Simulation summary

We ran PBEsol on a 4-atom iron nucleus on the clean RuAl(110) surface (lowest-energy flat-lying configuration) and found that its closest Fe···Fe contact within the cluster is 2.33 angstrom, its min. distance to a surface ruthenium atom is 2.38 angstrom, its net Bader charge of the cluster is -0.11 e, its μ_spin(cluster), Hirshfeld is 11.6 μB and its cluster–support adhesion energy, E_adh (gas-phase cluster fixed in the adsorbed geometry as reference, positive for binding) is 10.47 eV.